Computed values

With the learned potential PET-MAD (on structures that it relaxed and DFT didn't), we obtain for monoclinic Ag3KS2 [C2/m] (ion: Ag, by: vacancy) a migration barrier for Ag by vacancies, by a learned potential of 0.01 eV.